Calculated properties

Crystal, Symmetry, Case, Functional, Remark, Result
monoclinic Au2N2C2SO, "Pm, #6", +1% biaxial strain parallel to (001), HSE06+D3, doubtful: two programs disagree under rVV10, lattice constant b 6.522 Å; lattice constant c 6.531 Å
SOCl2, P21/m, -, r²SCAN+D3(BJ), doubtful, lattice constant b 10.29 Å; lattice constant c 4.383 Å
triclinic Ba4BiSb3O10, "P1, #1", -, GGA-PBEsol, -, lattice constant b 7.225 Å; lattice constant c 7.455 Å; density 6.667 g/cm³; mean distance to the nearest neighbour 2.137 Å
Au2Ge2BiSb, Pm, -, r²SCAN, "doubtful: the k-mesh, or the interpolation on it, may be too coarse", lattice constant b 4.032 Å; lattice constant c 6.748 Å; β of the conventional cell 91.64 °
orthorhombic PNO2F6, "Cmmm, #65", P = 1.5 GPa, HSE06+D3, doubtful: two programs disagree under rVV10, lattice constant b 6.759 Å; change in volume -6.759 %
orthorhombic Cu2SiO3, "Cmc21, #36", -, rVV10, -, lattice constant b 6.400 Å; lattice constant c 5.320 Å; density 4.230 g/cm³; mean distance to the nearest neighbour 1.726 Å; shortest distance from Cu to its first shell of neighbours 1.895 Å; longest distance from Cu to its first shell of neighbours 1.897 Å
orthorhombic CN2OS2, "P212121, #19", -, r²SCAN+D3(BJ), -, lattice constant b 9.387 Å; lattice constant c 10.47 Å; density 1.906 g/cm³; mean distance to the nearest neighbour 1.408 Å; shortest distance from O to its first shell of neighbours 1.465 Å; longest distance from O to its first shell of neighbours 1.465 Å
monoclinic Hg3STe2, "C2, #5", -, HSE, -, lattice constant b 4.839 Å; lattice constant c 10.16 Å; density 7.673 g/cm³; mean distance to the nearest neighbour 2.524 Å